Calculated properties

W4S5Se3 in Pm, +0.5% biaxial strain in the (001) plane
functional: PBE+D3(BJ)
lattice constant a: 5.567 Å
length of lattice vector b: 3.215 Å
unit-cell parameter c: 12.38 Å
mass per unit volume: 8.486 g/cc
average nearest-neighbor distance: 2.442 Å
shortest bond length from Se to its first coordination sphere: 2.525 Å

Mg2SnSiN4 in I-4
functional: PBE
calculated Eg: 2.0 eV

Zr4Ti2NbMoSi8 in Cm
functional: PBE
DOS within ~0.4 eV of EF: 0.487 states/eV per atom

Ga2AlNAs2 in Cm
functional: PBEsol
DOS within ~0.2 eV of EF: 0.035 states/eV per atom